## Pd<sub>2</sub>In in No. 62
r2SCAN + spin-orbit coupling + Boltzmann transport results
remark: the same calculation in r2SCAN missed its lab check
ρ<sub>ph</sub> along the a axis at 673 K: 55.4 uOhm cm
ρ<sub>ph</sub> along the b axis at 673 K: 23.6 uOhm cm
ρ<sub>ph</sub> along the c axis at 673 K: 17.2 uOhm cm
orientationally averaged phonon-limited resistivity at 673 K: 25.3 uOhm cm